DFT results

With PBEsol ΔSCF on r2SCAN+rVV10 geometries, we obtain for a C atom (in a molecule with no bond to the surface; bonded to 2 H, N and C) of intact adsorbed (3-aminopropyl)triethoxysilane on α-cristobalite SiO2(101) surface with 2.4 OSi(CH3)3 and 2.4 OH groups per nm² (surface coverage 0.61 nm⁻²) (remark: its lab check passed, but had no case like this; one of several forms of this termination) a C 1s binding energy (referenced to the vacuum level of the adsorbate-free surface, calibrated to one measured line) of 290.41 eV.